When a free-standing (112) slab of tetragonal (P42/nmc) ZrO2 with 8 cation layers (indexed with a = 3.6 Å, b = 3.6 Å, c = 5.2 Å, coverage of 3 H2O per 37 Å² on each surface) is calculated with r²SCAN+rVV10 (remark: not checked against measurements; it may have no barrier to the lower form; only metastable), the in-plane surface stress τ in the direction of the 5.08 Å cell vector (positive in tension) is -1.03 N/m, the τ⊥ (surface stress normal to the 5.08 Å cell edge, tension positive) is 0.63 N/m and the surface shear stress magnitude along the 5.08 Å cell vector is 0.14 N/m.